First-principles data

When VMoN2 (P-6m2) (-1.5% biaxial strain in the (0001) plane) is calculated with DFT (r2SCAN), the density of states within about 0.2 eV of the Fermi level is 0.495 states/eV per atom, the energy relative to the unstrained cell is 9.379 meV/atom and the mean in-plane stress, positive in tension is -10.80 GPa. We ran DFT (r2SCAN) on copper tin oxide (CuSnO2) (P4mm, #99) and found that its density of states within about 0.2 eV of the Fermi level is 0.349 states/eV per atom and its mean Fermi velocity is 3.901 10⁵ m/s.